Calculated properties

crystal  symmetry  system  method  remark  result
TiTaNbRh  #216  -  MVS  -  density of states within about 0.2 eV of the Fermi level 0.933 states/eV per atom
ordered Ga$_{0.5}$Al$_{0.5}$BN$_2$  #160  under 20 GPa  r2SCAN meta-GGA  -  computed smallest direct gap 4.362 eV
Na$_3$ZnF$_6$  #146  -  SevenNet-l3i5 (machine-learned potential)  -  volume 14 Å³ per atom
InAl$_5$P$_3$N$_3$  #156  -  optB88-vdW  doubtful: it includes the strain energy of another functional's geometry  energy of formation -0.7 eV per atom
HfSnO4  P21/m  -  r2SCAN meta-GGA  -  volume 11 Å³ per atom
VMoP2  Pmm2  1 + 1 superlattice  PET-MAD-S 1.6 (machine-learned potential)  -  shear modulus (Hill average) 130.4 GPa; Young's modulus (Hill average) 315.9 GPa; Poisson's ratio (Hill average) 0.211; longitudinal speed of sound in a polycrystal 7.532 km/s; transverse speed of sound in a polycrystal 4.560 km/s; elastic Debye temperature 625.2 K
MgHf2Zn  P4mm  -  r2SCAN meta-GGA  -  energy of formation -0.1 eV per atom
Cs2Ca2AsP  P4mm  -  vdW-DF  -  volume 37 Å³ per atom